Relaxed structures from a DFT study of randomly placed Nb atoms on Ru sites in Ru (P63/mmc); 12.0 per 100 lattice sites

They can include metastable forms, forms that only their symmetry keeps from distorting, and reference structures, such as a clean host or a free molecule. Many lattices were held, and may come from another functional. Learned potentials proposed many of the starting structures, and made any amorphous part.

A periodic cell (23 Nb and 169 Ru atoms), relaxed in PBEsol with the lattice free:
192
Lattice="5.4405 -9.4151 -8.6211 10.8711 -0.003 8.6181 -5.4253 -9.3946 8.6083" pbc="T T T"
Nb 6.75 -8.644 -5.492
Ru 5.409 -11.013 -5.408
Ru 4.036 -8.643 -5.382
Ru 5.423 -12.564 -3.281
Ru 2.732 -12.549 -3.256
Ru 6.786 -10.24 -3.296
Ru 9.463 -10.24 -3.288
Ru 5.385 -7.803 -3.254
Ru 4.103 -10.191 -3.232
Nb 8.182 -7.905 -3.236
Ru 2.7 -7.824 -3.25
Ru 4.071 -5.49 -3.219
Ru 6.765 -13.354 -1.151
Ru 2.743 -15.685 -1.106
Ru 1.418 -13.372 -1.098
Ru 4.072 -13.338 -1.095
Ru 2.734 -11.034 -1.133
Ru 5.429 -11.036 -1.136
Ru 8.098 -11 -1.149
Nb 10.756 -11.006 -1.068
Ru 1.358 -8.571 -1.074
Ru 4.018 -8.605 -1.124
Ru 2.729 -6.279 -1.105
Ru 5.412 -6.226 -1.079
Nb 1.367 -3.916 -1.093
Ru 4.092 -3.929 -1.113
Nb 6.732 -8.65 -1
Ru 9.481 -8.575 -1.033
Nb 12.231 -8.579 -0.956
Ru 8.145 -6.231 -1.021
Nb 4.071 -10.232 0.944
Ru 2.751 -17.253 1.012
Ru -0.009 -17.234 1.04
Ru 1.376 -14.937 1.046
Ru 6.754 -14.911 1.016
Ru 2.734 -12.582 1.019
Nb 8.119 -12.517 1.038
Ru 4.046 -5.472 1.038
Ru 6.79 -5.475 1.047
Ru 5.411 -3.154 1.011
Ru 1.358 -0.828 1.015
Ru 4.089 -14.908 1.057
Nb 10.993 -12.671 1.069
Ru 5.431 -12.593 1.074
Ru 6.799 -10.174 1.127
Ru 12.273 -10.2 1.136
Ru 14.957 -10.19 1.095
Ru 1.351 -10.13 1.103
Ru 9.472 -10.114 1.085
Ru -0.001 -7.845 1.072
Ru 2.679 -7.799 1.057
Ru 5.437 -7.796 1.075
Ru 8.161 -7.803 1.133
Ru 13.625 -7.829 1.12
Ru 1.361 -5.492 1.091
Ru 9.527 -5.475 1.096
Ru -0.004 -3.129 1.088
Ru 2.714 -3.125 1.085
Nb 0.034 -12.562 1.168
Ru 10.852 -7.838 1.155
Ru 2.721 -15.661 3.144
Ru 5.356 -1.576 3.149
Ru 4.128 -18.041 3.163
Ru 5.476 -15.712 3.186
Ru 0.011 -15.629 3.212
Ru 8.155 -15.629 3.191
Ru 4.056 -13.303 3.165
Ru 6.835 -13.348 3.225
Ru 9.511 -13.343 3.241
Ru 2.665 -11.003 3.231
Ru 5.472 -10.999 3.202
Ru 13.651 -11.004 3.24
Ru -0.007 -10.945 3.246
Ru -1.352 -8.613 3.247
Ru 1.315 -8.623 3.243
Nb 4.015 -8.633 3.207
Ru 6.845 -8.641 3.227
Ru 12.242 -8.574 3.234
Ru -0.011 -6.282 3.224
Ru 2.654 -6.251 3.22
Ru 8.214 -6.27 3.243
Ru 10.878 -6.254 3.234
Ru 13.604 -6.269 3.246
Ru -1.359 -3.933 3.241
Ru 1.349 -3.915 3.187
Ru 4.014 -3.904 3.194
Ru 9.56 -3.929 3.218
Nb 6.848 -3.819 3.218
Ru 2.716 -1.583 3.194
Ru 1.405 -13.366 3.274
Ru 12.298 -13.364 3.257
Ru -1.373 -13.342 3.257
Ru 8.123 -10.97 3.282
Nb 10.866 -10.938 3.334
Ru 9.506 -8.572 3.274
Nb 5.431 -6.23 3.282
Nb 6.792 -0.921 5.22
Ru 5.479 -17.28 5.347
Nb 8.202 -17.231 5.255
Ru 1.327 -5.494 5.339
Ru 4.008 -5.489 5.336
Ru 10.877 -3.13 5.339
Ru 1.305 -14.885 5.397
Nb 4.1 -14.905 5.363
Ru 6.816 -14.882 5.415
Ru 12.294 -14.924 5.378
Nb 9.588 -14.83 5.419
Nb 5.536 -12.55 5.405
Ru 10.943 -12.582 5.396
Ru -2.692 -12.501 5.356
Ru 0.008 -12.547 5.36
Ru 2.667 -12.536 5.401
Ru 8.216 -12.465 5.391
Ru -1.367 -10.18 5.379
Ru 1.336 -10.177 5.396
Ru 6.829 -10.146 5.417
Ru 9.47 -10.124 5.407
Ru 12.306 -10.133 5.37
Ru 5.463 -7.853 5.411
Ru -2.694 -7.836 5.386
Ru 0 -7.833 5.362
Ru 2.694 -7.803 5.438
Ru 8.144 -7.802 5.399
Ru 10.882 -7.827 5.388
Ru -1.348 -5.489 5.385
Ru 6.859 -5.47 5.401
Ru 9.542 -5.48 5.377
Ru 12.243 -5.503 5.356
Ru 5.416 -3.208 5.378
Ru 8.231 -3.153 5.425
Ru 2.686 -3.142 5.358
Nb 4.036 -10.192 5.467
Nb 10.88 -10.937 7.445
Ru 4.015 -3.935 7.449
Ru 9.558 -18.05 7.528
Ru 10.902 -15.678 7.546
Ru 1.376 -13.311 7.54
Ru -0.01 -10.967 7.514
Ru -2.691 -10.939 7.498
Ru -4.067 -8.622 7.547
Ru -1.352 -8.628 7.506
Ru 1.343 -8.63 7.507
Ru -0.007 -6.291 7.528
Ru 2.669 -6.253 7.525
Nb 5.44 -6.253 7.541
Ru 10.86 -6.294 7.545
Ru 6.874 -3.897 7.493
Ru 10.86 -1.544 7.533
Ru 5.455 -15.629 7.582
Ru 8.159 -15.649 7.614
Ru 4.079 -13.305 7.574
Ru 6.853 -13.34 7.6
Ru 9.513 -13.313 7.601
Ru 2.701 -10.98 7.569
Ru 5.478 -10.957 7.619
Ru 8.127 -10.983 7.573
Ru 4.05 -8.638 7.565
Ru 6.836 -8.644 7.565
Ru 9.51 -8.57 7.561
Ru 8.208 -6.274 7.569
Ru 9.51 -3.932 7.569
Ru 8.195 -1.58 7.567
Ru -1.38 -10.169 9.636
Ru -0.039 -7.836 9.617
Ru 6.813 -14.882 9.746
Ru 9.525 -14.915 9.702
Ru 2.747 -12.529 9.674
Ru 5.467 -12.546 9.691
Ru 8.146 -12.52 9.731
Ru 1.355 -10.234 9.669
Ru 4.094 -10.215 9.662
Ru 6.836 -10.183 9.733
Ru 9.491 -10.157 9.724
Ru 5.519 -7.862 9.716
Nb 2.736 -7.832 9.688
Ru 8.176 -7.838 9.697
Ru 4.101 -5.512 9.718
Ru 6.881 -5.537 9.734
Ru 9.537 -5.484 9.693
Ru 8.203 -3.117 9.711
Ru 5.474 -10.961 11.834
Ru 8.176 -10.972 11.844
Ru 2.806 -10.933 11.775
Ru 1.333 -8.626 11.756
Ru 4.168 -8.642 11.842
Ru 5.465 -6.29 11.793
Ru 6.829 -13.312 11.866
Ru 6.84 -8.62 11.87
Ru 8.188 -6.284 11.862
Ru 4.146 -10.201 13.996
Ru 6.829 -10.2 14
Ru 5.515 -7.853 14.009

A periodic cell (23 Nb and 169 Ru atoms), relaxed in PBEsol with the lattice free:
192
Lattice="-8.1484 9.4103 -4.2984 -2.7205 4.7099 12.9142 10.8763 9.4198 -0.0012" pbc="T T T"
Ru -4.061 13.382 -3.273
Ru -1.309 13.351 -3.262
Ru 0.045 15.71 -3.282
Ru 2.717 15.679 -3.275
Ru 1.381 18.008 -3.264
Ru -6.806 8.591 -3.223
Ru -5.425 11.009 -3.218
Nb -2.697 10.988 -3.216
Ru -4.058 5.465 -1.16
Ru -5.396 7.837 -1.157
Ru -6.807 10.196 -1.192
Nb -1.351 14.961 -1.164
Ru -1.341 5.527 -1.066
Ru 1.377 5.469 -1.117
Ru 0.038 7.839 -1.115
Ru 2.714 7.84 -1.073
Ru -2.739 7.858 -1.134
Ru -4.094 10.143 -1.105
Ru -1.309 10.171 -1.106
Ru 1.352 10.198 -1.072
Ru 4.019 10.158 -1.072
Ru 6.828 10.17 -1.079
Ru 0.02 12.508 -1.118
Ru 2.733 12.533 -1.071
Ru 8.128 12.538 -1.094
Ru -5.393 12.595 -1.123
Ru -2.723 12.603 -1.112
Ru 5.436 12.616 -1.089
Ru 1.38 14.868 -1.106
Ru 4.058 14.894 -1.12
Ru 2.681 17.207 -1.12
Ru 0.014 17.302 -1.088
Nb -6.833 8.579 0.929
Ru -1.329 3.931 0.981
Ru -2.721 6.246 0.99
Ru 0.056 6.251 1.026
Ru 5.439 6.306 1.022
Nb -2.688 11.003 1.027
Nb 5.378 10.974 1.026
Nb -5.475 11.056 0.959
Ru -6.809 13.343 1.039
Ru -4.064 13.439 1.023
Ru 2.672 15.629 1.043
Ru 0.003 1.594 1.072
Ru 1.359 3.924 1.072
Ru 2.725 6.288 1.054
Nb -1.318 8.52 1.129
Ru -4.072 8.622 1.061
Ru 1.422 8.647 1.058
Ru 4.076 8.584 1.08
Ru 6.803 8.564 1.072
Ru -8.122 11.007 1.074
Ru 0.055 10.955 1.074
Ru 2.69 10.987 1.099
Nb 8.217 10.982 1.134
Ru 1.385 13.321 1.064
Ru 4.017 13.312 1.101
Ru 6.817 13.344 1.095
Nb 5.456 15.57 1.061
Ru -2.737 15.737 1.098
Ru 0.037 15.721 1.109
Ru -1.36 17.999 1.102
Ru 1.333 18.012 1.064
Nb -1.3 13.395 1.178
Nb -1.382 5.532 3.148
Ru 0.004 3.122 3.216
Ru 1.412 5.488 3.157
Ru 4.06 5.521 3.196
Ru -5.453 7.801 3.236
Ru 0.1 7.841 3.219
Ru -2.792 7.853 3.198
Ru 2.733 7.852 3.241
Ru 5.435 7.906 3.201
Ru 1.332 10.183 3.233
Ru 9.586 10.161 3.227
Ru 5.453 12.546 3.244
Ru -8.172 12.562 3.224
Ru 8.137 12.59 3.23
Ru 1.332 14.869 3.231
Ru -4.038 14.953 3.239
Ru -0.035 17.284 3.249
Ru -4.112 5.475 3.293
Ru -4.015 10.189 3.255
Ru 4.057 10.185 3.267
Ru 6.751 10.172 3.262
Ru -1.349 10.26 3.269
Ru 0.027 12.518 3.256
Ru 2.705 12.535 3.258
Ru -2.685 12.581 3.321
Nb -5.364 12.677 3.313
Ru 4.055 14.856 3.269
Ru -1.354 14.964 3.281
Nb 2.634 17.149 3.322
Ru -2.709 17.29 3.251
Ru 1.351 19.639 3.289
Nb -6.789 10.197 3.417
Nb -1.347 8.658 5.312
Ru -1.335 3.919 5.42
Ru -2.782 6.22 5.444
Ru 2.766 6.302 5.382
Nb -4.187 8.653 5.443
Ru 1.41 8.667 5.41
Ru 4.105 8.659 5.389
Ru -2.704 11.048 5.406
Ru 0.031 11.021 5.431
Ru 2.719 10.979 5.365
Ru 5.396 11.002 5.381
Nb 8.163 10.986 5.366
Ru -9.491 13.3 5.39
Ru 4.086 13.325 5.366
Ru -6.822 13.35 5.418
Ru -1.341 13.363 5.383
Ru 1.342 13.352 5.365
Ru 6.767 13.355 5.42
Ru -5.403 15.676 5.427
Ru -2.709 15.725 5.402
Ru 0.012 15.712 5.389
Ru 5.405 15.653 5.364
Ru -1.351 18.041 5.418
Ru -4.022 18.067 5.398
Ru 1.306 18.065 5.435
Ru 0 20.397 5.365
Nb 0.073 6.194 5.482
Ru -8.191 10.992 5.464
Ru -5.44 11.036 5.485
Ru -4.046 13.382 5.467
Ru 2.696 15.646 5.486
Ru 4.033 18.025 5.472
Ru -2.685 7.833 7.541
Ru 2.761 7.863 7.502
Ru 1.336 10.21 7.503
Ru 5.474 12.545 7.528
Ru -0.035 12.556 7.535
Nb 2.72 12.567 7.546
Ru -6.763 14.922 7.515
Ru -4.041 14.919 7.541
Ru -1.355 14.922 7.53
Ru 1.302 14.923 7.53
Ru 4.109 14.914 7.533
Ru -5.425 17.277 7.521
Ru -2.701 17.275 7.541
Ru 2.685 17.266 7.535
Ru -1.348 19.591 7.521
Ru -0.021 21.933 7.526
Ru -1.379 5.48 7.583
Ru 1.397 5.549 7.594
Ru -5.502 7.797 7.588
Ru 0.02 7.88 7.555
Ru -6.798 10.188 7.556
Ru -1.36 10.196 7.562
Ru 4.098 10.197 7.56
Ru 6.772 10.186 7.566
Ru -4.052 10.26 7.582
Ru -8.136 12.525 7.557
Ru -5.431 12.595 7.551
Ru -2.703 12.567 7.556
Ru 8.147 12.579 7.582
Ru 6.775 14.914 7.55
Ru -0.019 17.247 7.556
Ru 1.351 19.615 7.569
Ru -6.8 13.326 9.607
Ru -2.731 6.243 9.678
Ru 0.002 6.264 9.651
Nb -4.08 8.63 9.651
Nb 1.367 8.642 9.696
Ru -1.361 8.658 9.695
Ru -8.159 10.962 9.678
Ru -5.462 11.017 9.669
Ru -2.674 11.016 9.7
Ru -0.015 11.018 9.678
Ru 2.761 10.998 9.732
Ru 5.431 10.989 9.68
Ru -4.067 13.294 9.705
Ru 1.331 13.304 9.71
Ru 4.118 13.299 9.701
Ru 6.793 13.341 9.68
Ru -1.349 13.365 9.672
Ru 5.458 15.65 9.708
Ru -2.671 15.706 9.657
Ru -0.037 15.703 9.678
Nb 2.708 15.667 9.723
Ru -1.352 18.036 9.695
Ru 1.321 18.061 9.671
Ru 4.048 18.062 9.679
Nb -1.352 5.485 11.826
Ru 1.35 10.238 11.845
Ru 4.087 10.208 11.848
Ru 2.725 12.585 11.805
Ru 5.441 12.56 11.831
Ru 6.785 14.887 11.795
Ru -2.69 7.876 11.853
Ru 0.006 7.884 11.886

A periodic cell (23 Nb and 169 Ru atoms), relaxed in PBEsol with the lattice free:
192
Lattice="1.3606 -2.3549 12.9183 -12.2203 -7.061 -0.0019 6.7938 -11.7776 -4.3056" pbc="T T T"
Ru -5.364 -17.284 -3.29
Ru -4.047 -14.924 -3.292
Nb 0.03 -12.633 -3.265
Ru 4.092 -10.178 -3.316
Ru -2.709 -17.3 -3.217
Ru -1.354 -14.979 -3.21
Ru 1.362 -14.963 -3.216
Ru 2.765 -12.557 -3.194
Ru 5.471 -12.573 -3.236
Ru -4.011 -18.082 -1.081
Ru -2.675 -15.734 -1.075
Ru -0.008 -15.712 -1.102
Nb -5.379 -15.596 -1.064
Ru -1.38 -13.365 -1.056
Ru 4.099 -13.409 -1.138
Ru -6.813 -13.297 -1.071
Ru -4.052 -13.327 -1.092
Ru -5.469 -10.981 -1.111
Ru -2.728 -10.987 -1.079
Nb 2.631 -11.017 -1.072
Nb 5.477 -10.992 -1.143
Ru -8.146 -10.945 -1.052
Ru -4.096 -8.597 -1.112
Ru 4.048 -8.594 -1.075
Ru -2.714 -6.27 -1.069
Ru 1.363 -3.917 -1.067
Ru 1.345 -13.412 -1.026
Ru -0.014 -10.978 -1.027
Ru -6.792 -8.629 -1.046
Ru -1.384 -8.621 -1.015
Ru 1.365 -8.6 -0.996
Ru 2.676 -6.268 -1.036
Ru -0.009 -6.22 -1.044
Ru -0.028 -12.568 1.018
Ru -4.109 -5.508 1.041
Ru -5.381 -17.255 1.121
Ru -2.707 -17.282 1.079
Ru 1.334 -14.981 1.071
Ru -6.811 -14.941 1.141
Ru -4.026 -14.93 1.106
Ru -1.345 -14.932 1.066
Nb -5.454 -12.625 1.079
Ru -2.668 -12.591 1.106
Ru -8.182 -12.515 1.06
Ru 2.683 -12.546 1.078
Ru -9.504 -10.182 1.067
Ru -6.826 -10.167 1.084
Nb -4.056 -10.155 1.069
Ru -1.336 -10.205 1.077
Ru 1.361 -10.193 1.14
Ru 4.067 -10.161 1.132
Ru -10.841 -7.824 1.056
Ru -8.139 -7.846 1.077
Ru -5.47 -7.819 1.076
Ru -2.714 -7.847 1.064
Ru -0.035 -7.806 1.063
Ru 2.76 -7.829 1.067
Ru -6.789 -5.501 1.069
Ru -1.331 -5.473 1.074
Ru 1.359 -5.504 1.091
Ru -2.721 -3.192 1.068
Ru 0.014 -3.138 1.072
Nb 5.385 -12.57 1.183
Nb 1.368 -13.345 3.147
Nb -2.706 -6.245 3.132
Ru -4.059 -18.078 3.207
Ru -1.338 -18.091 3.181
Ru 2.686 -15.761 3.217
Ru -5.403 -15.669 3.218
Ru -2.713 -15.7 3.199
Ru -0.039 -15.749 3.188
Ru -4.057 -13.366 3.249
Ru -1.383 -13.357 3.245
Ru -8.118 -10.964 3.203
Ru -2.716 -10.981 3.242
Ru -0.049 -10.991 3.205
Ru 2.753 -10.975 3.231
Ru -1.392 -8.674 3.213
Ru -9.494 -8.624 3.229
Ru -6.774 -8.642 3.224
Ru -4.119 -8.634 3.245
Nb 1.344 -8.601 3.232
Ru -8.135 -6.285 3.226
Ru -5.471 -6.294 3.24
Ru 0.04 -6.223 3.23
Ru 2.734 -6.237 3.227
Ru -4.108 -3.928 3.213
Ru -1.356 -3.881 3.213
Ru 1.413 -3.944 3.166
Ru 0.074 -1.568 3.17
Ru -6.806 -13.341 3.287
Ru 4.098 -13.316 3.279
Ru 6.856 -13.307 3.293
Ru -5.466 -10.967 3.269
Ru 5.458 -10.967 3.263
Ru 4.104 -8.627 3.258
Ru -1.374 -14.896 5.316
Ru -5.413 -12.546 5.33
Ru 4.096 -10.177 5.334
Ru -2.801 -3.168 5.327
Nb 0.105 -3.204 5.267
Ru -4.032 -19.632 5.4
Ru -5.425 -17.258 5.367
Nb -2.689 -17.271 5.357
Ru 0.023 -17.338 5.357
Ru -6.765 -14.938 5.364
Ru -4.081 -14.894 5.403
Ru 4.077 -14.891 5.372
Ru 5.45 -12.573 5.386
Ru -8.163 -12.511 5.354
Ru -2.739 -12.532 5.376
Ru -0.003 -12.52 5.356
Ru 2.751 -12.536 5.358
Ru -9.441 -10.184 5.377
Ru -6.781 -10.207 5.414
Ru -4.102 -10.23 5.37
Ru -1.356 -10.221 5.354
Ru 1.361 -10.201 5.367
Ru -8.149 -7.867 5.367
Ru -10.807 -7.821 5.351
Ru -5.482 -7.84 5.393
Ru 0.008 -7.811 5.383
Ru 2.763 -7.827 5.402
Ru -6.79 -5.508 5.356
Ru -4.11 -5.494 5.388
Ru -1.345 -5.51 5.391
Ru 1.377 -5.525 5.377
Nb 1.342 -14.956 5.503
Nb -2.73 -7.889 5.469
Ru -1.337 -18.112 7.547
Ru -0.047 -15.806 7.544
Ru 2.737 -15.801 7.545
Ru -5.391 -15.725 7.481
Ru -4.085 -13.359 7.542
Nb -1.379 -13.376 7.461
Ru 1.354 -13.354 7.521
Ru 4.094 -13.36 7.549
Nb -6.797 -13.315 7.452
Ru 6.827 -13.315 7.537
Ru -5.422 -10.961 7.541
Nb 2.741 -11.023 7.467
Ru 5.465 -10.977 7.485
Ru -8.143 -10.934 7.544
Ru -2.728 -10.942 7.522
Ru -0.056 -10.936 7.493
Ru -9.515 -8.624 7.53
Ru -6.788 -8.647 7.529
Ru 1.356 -8.581 7.472
Ru 4.055 -8.632 7.52
Ru -5.435 -6.293 7.534
Ru -2.737 -6.294 7.54
Ru 0.029 -6.267 7.511
Nb -1.374 -3.838 7.508
Ru -4.068 -18.061 7.562
Ru -2.743 -15.714 7.568
Ru -4.12 -8.656 7.575
Ru -1.341 -8.639 7.593
Ru 2.688 -6.274 7.556
Ru 1.415 -3.94 7.562
Ru -5.415 -17.304 9.659
Ru -4.045 -14.916 9.698
Ru -1.394 -14.934 9.714
Ru -8.167 -12.51 9.713
Ru -5.423 -12.524 9.692
Ru -2.756 -12.53 9.73
Ru 2.798 -12.537 9.705
Ru -9.486 -10.183 9.703
Ru -6.774 -10.224 9.693
Ru -4.096 -10.223 9.688
Ru -1.405 -10.195 9.692
Ru 4.114 -10.242 9.735
Ru -8.136 -7.897 9.685
Ru -5.456 -7.854 9.699
Ru -2.744 -7.903 9.68
Ru -0.019 -7.828 9.699
Ru 2.711 -7.788 9.682
Ru -4.12 -5.561 9.684
Nb -1.379 -5.565 9.718
Ru 1.384 -5.473 9.696
Ru 0.07 -3.109 9.694
Nb -6.784 -14.943 9.75
Nb -0.005 -12.516 9.756
Nb 1.389 -10.065 9.776
Ru -6.786 -8.653 11.841
Ru -4.095 -8.653 11.835
Ru -9.48 -8.646 11.807
Ru -5.432 -6.292 11.833
Ru 1.422 -3.937 11.837
Ru -8.125 -10.969 11.863
Ru -2.743 -6.335 11.853
Ru 0.048 -6.284 11.881
Nb -1.339 -3.89 11.905
